Co5Mo3 (P4/mmm); DFT-r2SCAN (remark: not the ground state); calculated band gap 0.0 eV
La2YBiSb (Pmc2_1); DFT-PBEsol; calculated band gap 0.0 eV
Ge2TeSe (P4/mmm), under uniaxial strain of +1% in the [110] direction; SCAN+rVV10; calculated band gap 0.0 eV
Xe (Fm-3m), at 4 GPa; DSH; calculated band gap 9.2 eV; vs experiment: Xe (solid): band gap = 9.3 eV (solid, at zero pressure)